{"compound": "bare Si(111), with adatoms and rest atoms (2×2)", "system": "C atom (in CO; bonded to O, and to 2 Si of the surface) of reacted CO (inserted into a surface Si-Si bond), θ = 0.65 nm⁻²", "method": "r2SCAN on r2SCAN+rVV10 geometries", "remark": "the real surface's full reconstruction is left out; other products may be lower", "Bader charge of C (ground state) [e]": 0.03}
{"compound": "freestanding (010)-oriented antipolar Pbca HfO₂ thin film with a thickness of 6 cation layers", "system": "planes indexed using lattice constants 10.0, 5.2, 5.0 Å, surface oxygen replaced by NH, 2 on each face of the 50 Å² cell", "method": "r2SCAN+rVV10", "remark": "not checked against measurements", "mean bond length in cation layer 1 (counted from the surface, mean of both faces) [Å]": 2.075, "mean bond length in cation layer 2 (counted from the surface, mean of both faces) [Å]": 2.127, "mean bond length in cation layer 3 (counted from the surface, mean of both faces) [Å]": 2.131}
{"compound": "bare Pt(111)", "system": "surface Pt atom (bonded to H and 9 Pt; level with the adsorbate-free surface's top heavy atom; one of 3 alike) beside reacted SiHCl3 (split into Cl3Si (on Pt) and H (on Pt)), coverage 0.94 per nm²", "method": "r2SCAN on r2SCAN+rVV10 geometries", "remark": "other products may be lower", "Bader charge of Pt (ground state) [e]": -0.01, "Bader charge of Pt (with the core hole, counting its charge) [e]": 0.05}
{"compound": "transition state in the aqueous oxidation of the Si-Ge bond of Si(OH)3-GeH3 (a cluster model of SiGe) by ClO⁻", "system": "3 further explicit waters, etchant at 1 mol/L, one-step oxidation; at this point: Si-O forms, Ge-O forms, Si-Ge breaks and O-Cl breaks", "method": "ωB97M-V/SMD//B3LYP-D4", "Si-Ge Wiberg bond order (bond to the leaving group)": 0.85, "intrinsic atomic orbital charge on the central Si [e]": 1.56, "intrinsic atomic orbital charge on the leaving Ge [e]": 0.10, "Si-O Wiberg bond order (forming bond)": 0.23}
{"compound": "cobalt disilicide (CoSi₂)", "space_group": "Fm3̄m", "system": "vacancy-mediated migration of Pd, starting from Pd_Si + V_Si, lowest-energy pair with Pd moved to the Co site", "method": "RPBE on r2SCAN geometries", "remark": "the same calculation in r2SCAN missed its lab check; a structure wasn't relaxed in its final electronic state; an upper bound", "activation energy of diffusion at a fixed vacancy concentration [eV]": 0.82}
{"compound": "the reactant complex of the gas-phase protolysis Ti(NH2)CpCl2 + NH3 → Ti(NH2)2CpCl + HCl", "system": "singlet", "method": "ωB97M-V//ωB97X-D3(BJ)", "remark": "not checked against measurements", "enthalpy at 298 K relative to the separated reactants [kJ/mol]": -22.4}
{"compound": "ordered Mg₀.₅Zn₀.₅O", "space_group": "Pmc2₁", "system": "W incorporated on the Zn sublattice (W_Zn), ordered alloy", "method": "r2SCAN with HSE06 band edges", "remark": "an unsure finite-size correction; such peaks were too low in GaN", "emission peak if radiative (hole capture at charge +2) [eV]": 0.89}
{"compound": "SiH₃CH₃* dissociation to CH₃* and SiH₃* on the Si-terminated TaSi₂(101̄2) surface at a precoverage of 15.7 F nm⁻²", "system": "A = 1.53 nm²", "method": "harmonic transition-state theory on optB88-vdW//rev-vdW-DF2", "remark": "the same calculation in rev-vdW-DF2 missed its lab check on clean surfaces' barriers; the surface itself rearranges; the layer rearranges into a lower form than its reference; the layer has a lower arrangement that the search missed; the barrier may be too high, as the path starts above the reactants' lowest state; counts from the reactant's rearranged layer; the top may be too high, as its layer is in a higher form than the reactant's; the search may have missed a lower arrangement of the layer; may include a further rebuilding of the surface", "log10 of the forward rate constant in s⁻¹ (200 °C)": -5.5, "log10 of the forward rate constant in s⁻¹ (300 °C)": -2.5, "log10 of the forward rate constant in s⁻¹ (400 °C)": -0.4}
{"compound": "freestanding ZrO₂ membrane with (101) faces and 8 cation layers, derived from the polar oIII polymorph (Pca2_1)", "system": "biaxially strained by +1.5%, positive and negative faces capped with OH⁻ and H⁺ respectively, 1 of each per 38 Å² cell, polar axis [001]", "method": "one-shot HSE06 on r2SCAN+rVV10 orbitals and geometries", "remark": "not checked against measurements; the bare film is only metastable", "energy change from the bare film (per pair of charges put on the faces, taking up H2O, negative if favorable) [eV]": -2.757}
{"compound": "transition state of the gas-phase oxidative addition MoHCp(CO)2 + H2 → MoH3Cp(CO)2", "system": "step 2 of the 2-step path with 2S+1 = 1", "method": "ωB97X-D3(BJ)", "magnitude of the imaginary frequency [cm-1]": 536, "total Hirshfeld charge on the first reactant's atoms [e]": 0.06}
{"compound": "a-In–Ga–Zn–O with cation ratio In:Ga:Zn = 3:2:1", "system": "In atom (bonded to 4 O; to 5 O without the defect; 2.21 Å from the defect) at an O vacancy (charge +2; the missing O was bonded to 1 In, 1 Ga and 1 Zn; nearest metals Ga at 2.1 Å, Zn at 2.1 Å, In at 2.2 Å, Ga at 3.1 Å and Ga at 3.3 Å)", "method": "r²SCAN", "remark": "not checked against measurements; a learned potential made the glass; without the cell's charged background, about 0.2 eV higher per unit of positive charge; with the core hole its sign may differ", "initial-state In 1s binding-energy shift (relative to its element's mean in the defect-free film) [eV]": 0.54, "initial-state In 1s binding-energy shift (relative to the same atom without the defect) [eV]": 0.70}
{"compound": "non-crystalline In-Ga oxide of metal composition In:Ga = 3:1", "system": "O atom (bonded to 3 In and 1 Ga; 3.28 Å from the defect) at an O vacancy (charge +2; the missing O was bonded to 3 In and 1 Ga; nearest metals In at 2.1 Å, In at 2.2 Å, In at 2.6 Å, Ga at 2.6 Å and In at 3.6 Å)", "method": "LAK on r2SCAN geometries", "remark": "such values missed their lab check; a learned potential made the glass", "quadrupole coupling C_Q of ¹⁷O [MHz]": 2.05}
{"compound": "a-In–Ga–Zn–O with cation ratio In:Ga:Zn = 1:2:1", "system": "In atom (bonded to 5 O; 2.86 Å from the defect) at interstitial H (charge +1; as a hydroxyl; nearest metals Zn at 2.2 Å, Zn at 2.6 Å, Ga at 2.7 Å, Ga at 2.8 Å and In at 2.9 Å)", "method": "HSE06 on r2SCAN geometries", "remark": "such values missed their lab check, which had only other elements; a learned potential made the glass; the sign means little, as η is near 1", "quadrupole coupling C_Q of ¹¹⁵In [MHz]": 326}
{"compound": "one Ag adatom at the A step of Os(0001), the step with a square microfacet", "method": "transition-state theory on r2SCAN+rVV10", "remark": "this method missed its lab check on barriers; only a scale, as the barrier is under 3 kT", "rate per path of hopping on the terrace (250 °C) [s⁻¹]": 1.3e+11, "rate per path of hopping on the terrace (400 °C) [s⁻¹]": 2.1e+11}
{"compound": "aqueous conversion of [Hf(C2H3O2)2(OH)3(H2O)]⁻ (pentagonal bipyramidal, singlet, ligand bound by 3 carboxyl O) to [Hf(C2H3O2)2(OH)3(H2O)]⁻ (octahedral, singlet, ligand bound by 2 carboxyl O)", "system": "ligand, in any protonation state: acetate", "method": "PBE0-D3(BJ)/SMD//B3LYP-D4 with no outer waters", "remark": "not checked against measurements", "standard Gibbs energy change at 25 °C [kJ/mol]": -12.8}
{"compound": "the reactant complex of the gas-phase ligand exchange HfHF3 + AlH3 → HfH2F2 + AlH2F", "system": "singlet", "method": "ωB97X-D3(BJ)", "entropy at 298 K and 1 bar relative to the separated reactants [J/(mol K)]": -154.3, "Hf-Al distance (additional bond between the two reactants) [Å]": 2.66, "Hf-Al Mayer bond order (additional bond between the two reactants)": 0.51, "Hf-H distance (additional bond between the two reactants) [Å]": 2.15, "Hf-H Mayer bond order (additional bond between the two reactants)": 0.31, "H-Al distance (additional bond between the two reactants) [Å]": 1.66}
{"compound": "amorphous Ga₂O₃", "system": "Ga atom (bonded to 4 O; 3.56 Å from the defect) at an O vacancy holding two H (charge +2; as one H on metal and a hydroxyl; the missing O was bonded to 3 Ga; nearest metals Ga at 1.8 Å, Ga at 1.9 Å, Ga at 2.3 Å, Ga at 3.0 Å and Ga at 3.7 Å)", "method": "LAK on r2SCAN geometries", "remark": "such values missed their lab check; a learned potential made the glass", "quadrupole coupling C_Q of ⁷¹Ga [MHz]": 36.6}
{"compound": "tungsten (W)", "space_group": "Pm3̄n", "system": "A15-type, [100] tensile loading, transverse and shear stresses relaxed", "method": "RPBE", "remark": "not checked against measurements; in r2SCAN an instability sets in before the peak", "engineering tensile strain at the peak stress [%]": 30}
{"compound": "SiH₂Cl adsorbed on the N(CH₃)₂-precovered Si-terminated NbSi₂(101̄2) surface (3.9 N(CH₃)₂/nm²)", "system": "A = 1.53 nm²", "method": "RPBE//rev-vdW-DF2", "remark": "the same calculation in rev-vdW-DF2 missed its lab check on clean surfaces", "formation energy (against SiH4(g), HCl(g) and H2(g)) [eV]": -0.29, "change in adsorption energy from the clean surface (positive if weaker) [eV]": 0.74}
{"compound": "ruthenium (Ru)", "space_group": "P6₃/mmc", "system": "freestanding (112̄0) thin film (t = 0.68 nm), thickness: 5 atomic layers, top-side adsorbate: ordered N at 5 atoms/nm², temperature: 300 K, transport direction: [0001]", "method": "RPBE on rescaled r2SCAN geometries", "remark": "not checked against measurements; functionals differ widely on its moments", "ballistic conductance per width [G₀/nm]": 8.19, "ballistic conductance per cross-sectional area [×10¹⁵ S/m²]": 0.928, "ratio to the bulk's ballistic conductance per area": 0.563, "ratio to the bulk's conductivity (at the same constant relaxation time)": 0.226, "share of the ballistic conductance in the majority spin channel [%]": 56, "ratio to the clean film's ballistic conductance (along the same crystal direction)": 0.690}
{"compound": "a-TiSi₂O₆", "system": "one N2 molecule, at one cell's bottleneck, in a ring of 3 Ti, 4 Si and 7 O atoms, centred 2.21 Å from the nearest atom of the undisturbed glass, closest contact N to O 2.49 Å", "method": "r2SCAN+rVV10", "remark": "not checked against measurements; a learned potential made the glass", "barrier to permeation (highest point of the easiest path through the glass, relative to the free gas) [eV]": 1.18, "barrier to diffusion (highest point of the easiest path through the glass, relative to the lowest site) [eV]": 1.40, "zero-point correction to the barrier to permeation [eV]": 0.06}
{"compound": "bare (111)-oriented Ag", "system": "band of the antisymmetric deformation of CH3 bonded to Si (mixed with the antisymmetric deformation of CH3 bonded to N; 6 modes per cell) at the reacting site after the step SiMe3(NMe2) → SiMe3* + NMe2*, simulation cell of 1.2 nm²", "method": "rev-vdW-DF2", "remark": "not checked against measurements; the product may have lower forms", "infrared intensity (per cell, field normal to the surface) [km/mol]": 2.7}
{"compound": "IGZO (InGaZnO₄)", "space_group": "P2/m", "system": "defect pair of Sn incorporated on the Ga sublattice and a Zn-on-Ga antisite defect (Sn_Ga–Zn_Ga), Ga and Zn ordered in rows, charge +1, spin 1/2, about C1 symmetry, nucleus: Ga with 5 O at 1.85 to 2.15 Å, 1.94 Å from the atom with the most spin", "method": "PBEsol on HSE06 geometries", "quadrupole coupling eQVzz/h of ⁶⁹Ga [MHz]": 12.3, "net spin on the atom (in its Voronoi cell) [electrons]": -0.005}
{"compound": "VSi2", "space_group": "P6222", "system": "interstitial O, another low site, O next to 2 Si and 1 V, 1.39 Å from the nearest ideal Si site", "method": "r²SCAN", "shortest O-Si distance [Å]": 1.71, "shortest O-V distance [Å]": 1.94}